crystal & symmetry & case & theory & remark & E_strain [meV/atom] & mean in-plane stress σ∥ (positive = tensile) [GPa] \\
\hline
trigonal Ga6N5P & P3m1, no. 156 & (0001)-plane biaxial strain: +3%, cell clamped out of plane & GFN1-xTB (tight binding) & - & 15.32 & 5.225 \\
rhombohedral TiVO3 & R-3, no. 148 & (0001) in-plane biaxial strain of -2% & SevenNet-0 (machine-learned potential) & not the ground state & 5.677 & -4.206 \\